Simulation summary

Q: What does HSE06-D3(BJ)//r²SCAN+rVV10 give for H2 adsorbed on a full inhibitor layer of methanesulfonic acid (bound by MeSO3H + OH* → CH3SO3* + H2O; 0.7 per nm²) on SiOCH, modeled as methylated amorphous SiO2 with 2.8 Si-CH3 and 1.4 OH per nm² (lateral cell area: 1.45 nm²) (remark: r2SCAN+rVV10 missed its lab check on layers' densities and losses; one patch of a glass that a learned potential made; the slab may have a lower form)?
A: The molecular E_ads, negative for exothermic adsorption is -0.11 eV.

Task: estimate the r²SCAN+rVV10 result for Mo(CO)6 adsorbed on a full inhibitor layer of octylphosphonic acid (bound by OctPO3H2 → PC8H18O3* + ½ H2; 5.4 per nm²) on pristine W(110) (lateral cell area: 1.48 nm²) (remark: not checked against measurements).
Answer: molecular E_ads, negative for exothermic adsorption -0.51 eV

Task: estimate the r²SCAN+rVV10 result for tricarbonyl(2,3-dimethylbutadiene)ruthenium adsorbed on a full inhibitor layer of ethanol (bound by EtOH → C2H5O* + ½ H2; 6.7 per nm²) on bare (100) face of TiN (lateral cell area: 1.78 nm²) (remark: not checked against measurements).
Answer: molecular E_ads, negative for exothermic adsorption -0.44 eV

Q: What does optB88-vdW//r²SCAN+rVV10 give for (2,4-dimethylpentadienyl)(ethylcyclopentadienyl)ruthenium adsorbed on a full inhibitor layer of trimethoxy(propyl)silane (bound by Si(nPr)(OMe)3 → SiC6H15O3* + ½ H2; 1.9 per nm²), less one molecule per cell, on bare Ru(0001) (1.57 nm² cell) (remark: not checked against measurements)?
A: The molecular E_ads, negative for exothermic adsorption is -1.19 eV.